r²SCAN+rVV10 run on C₁₈H₁₄N₄O₆Zn in P1̄, no. 2 finished: mean Bader charge on zinc atoms = 1.37 e, mean Bader charge on carbon atoms = 0.26 e, mean Bader charge on oxygen atoms = -1.02 e, mean Bader charge on nitrogen atoms = -0.87 e, mean Bader charge on hydrogen atoms = 0.25 e
r²SCAN+rVV10 run on C12H12NaO12Yb in C2221 finished: shortest H–O distance = 0.97 angstrom, shortest H–C distance = 1.08 angstrom, shortest C–O distance = 1.25 angstrom, shortest C–C bond length = 1.38 angstrom, shortest Yb–O distance = 2.25 angstrom, shortest Na–O distance = 2.31 angstrom